{"compound": "BaPdRuSi2", "space_group": "I-4m2, no. 119", "method": "rSCAN", "volume per atom [Å3/atom]": 21}
{"compound": "TiS2", "space_group": "I-42d, no. 122", "method": "DFT (r2SCAN)", "formation energy from the elements [eV per atom]": -1.3, "experimental value": "TiS2 (P-3m1): formation enthalpy = -400.8 kJ/mol, or -1.385 eV/atom (298.15 K)"}
{"compound": "Sc2AlGaN4", "space_group": "Pm, no. 6", "system": "1:1 superlattice", "method": "DFT-PBEsol", "relative permittivity εr (electronic contribution, averaged over directions)": 6.205, "optical absorption threshold at 10 per micron [eV]": 3.700, "589 nm reflectivity [%]": 21.28, "refractive index at a wavelength of 589 nm": 2.712, "589 nm extinction coefficient": 0.000, "refractive index at a wavelength of 193 nm": 2.243}
{"compound": "VIr2", "space_group": "C2/m, no. 12", "method": "DFT (r2SCAN)", "V–neighbour distance averaged over the 12 closest atoms [Å]": 2.684}
{"compound": "MgCdZnHgSe4", "space_group": "Pmm2, no. 25", "system": "1:1 superlattice", "method": "vdW-DF-C09", "hole effective mass (harmonic mean over directions) [m_e]": 0.214}
{"compound": "HfNiCuAl", "space_group": "P-3m1", "method": "optB86b-vdW", "DOS within ~0.4 eV of EF [states/eV per atom]": 0.492}
{"compound": "HfLi2Ag2Hg", "space_group": "Cm, no. 8", "method": "DFT (r2SCAN)", "volume per atom [Å3/atom]": 18}
{"compound": "BaCaAg4Ge4", "space_group": "P4/mmm, no. 123", "system": "1:1 superlattice", "method": "PET-MAD-S 1.6 (machine-learned potential)", "Hill-averaged shear modulus GH [GPa]": 31.96, "polycrystalline Young's modulus (Hill) [GPa]": 82.76, "Hill-averaged Poisson ratio": 0.295, "aggregate compressional wave velocity VP [km s⁻¹]": 3.990, "S-wave velocity of the polycrystalline material [km s⁻¹]": 2.152, "Debye temperature from elastic constants [K]": 256.7}
{"compound": "Ti2MgZnGa2", "space_group": "P-3m1, no. 164", "system": "2:2 superlattice", "method": "HSEsol", "volume per atom [Å3/atom]": 16}
{"compound": "Hf3Zr3CN", "space_group": "P3, no. 143", "system": "1:1 superlattice", "method": "PET-OMAD-S (machine-learned potential)", "volume per atom [Å3/atom]": 18}
{"compound": "Ba4Pt2AuZn", "space_group": "P-6m2", "method": "hybrid DFT (HSE06)", "calculated energy gap [eV]": 0.0}
{"compound": "CaPbCu4O6", "space_group": "P21/m, no. 11", "system": "2:2 superlattice", "method": "DFT (LDA)", "remark": "doubtful: it includes the strain energy of another functional's geometry", "formation energy from the elements [eV per atom]": -1.2}